Calculated properties

## Sn2GaFe3 (space group P6/mmm, hexagonal)
HSE results
calculated band-gap energy: 0.00 eV

## CoRhFeSi (space group F-43m, cubic), uniaxial strain ε = +1% along [001]
GGA-PBEsol results
calculated band-gap energy: 0.00 eV

## Ge2PtS6 (space group C2/m)
HISS results
calculated band-gap energy: 2.20 eV

## ordered Al0.5In0.5GaS2Se (space group P1, triclinic), uniaxial strain ε = +1.6% along [010]
GGA-PBEsol results
calculated band-gap energy: 0.59 eV

## CdPbSrO2ICl (space group Cm, monoclinic)
optB88-vdW results
calculated band-gap energy: 2.76 eV

## ordered Sb2Se2Te0.5S0.5 (space group P2/m, monoclinic)
LDA results
calculated band-gap energy: 0.00 eV

## Sn3CdS4 (space group P4/mmm, tetragonal)
GGA-PBEsol results
calculated band-gap energy: 0.00 eV

## Zr4C3N (space group P4/mmm, tetragonal)
r²SCAN results
calculated band-gap energy: 0.00 eV

## AlNbTaTi (space group F-43m, cubic), at the lattice parameters of TiTaMoAl
HSE03 results
calculated band-gap energy: 0.00 eV

## KRb2I3 (space group P-3m1, trigonal)
HSE results
calculated band-gap energy: 4.80 eV

## Zr2S4Br3Cl (space group P1)
BEEF-vdW results
calculated band-gap energy: 1.50 eV

## NbMo7C4 (space group P3m1)
HSE results
calculated band-gap energy: 0.00 eV

## GaIn2F5 (space group I4mm, tetragonal)
DD-RSH-CAM results
calculated band-gap energy: 4.52 eV

## rock-salt PbTe (space group Fm-3m), +2.25% uniaxial strain along [110], other dimensions held
AM05 results
calculated band-gap energy: 0.72 eV
expt.: unstrained PbTe (Fm-3m): band gap = 0.3 eV (298 K)

## alpha-TeO2 (space group P4_12_12, tetragonal), uniaxial strain ε = +1.2% along [100]
HSE results
calculated band-gap energy: 4.15 eV
expt.: unstrained TeO2 (α, P41212): optical gap = 3.75 eV

## V2PtSi2 (space group P4/mbm, tetragonal), at the lattice parameters of PtNi2Si2
LDA (VWN) results
calculated band-gap energy: 0.00 eV